| Formula | Case | Method | Remark | Areal density of contacts from the film's Al to the electrode's Pt [per nm²] | Shortest length of contacts from the film's Al to the electrode's Pt [Å] | Mean length of contacts from the film's Al to the electrode's Pt [Å] |
|---|---|---|---|---|---|---|
| short-circuited Pt(111)/wurtzite Al0.67Sc0.33N(0001)/Pt(111) capacitor | 6 cation planes thick, ordered alloy with zigzag chains of the rarer cation, fcc Pt strained to fit the film, abrupt single-domain model, at the interface that the polarization points away from | r2SCAN+rVV10 | not checked against measurements | 21.7 | 3.01 | 3.05 |